Calculated properties

Crystal, System, Functional, Remark, Nuclear quadrupole coupling constant C_Q of ⁴⁷Ti [MHz]
anatase TiO2, "Cu substituting for Ti (CuTi), charge -2, spin 1/2, about C2v symmetry, nucleus: Ti with 6 O at 1.86 to 2.01 Å, 3.71 Å from the atom with the most spin, mean of 2 alike", DD-PBE0 on HSE06 geometries, not checked against measurements, -13.7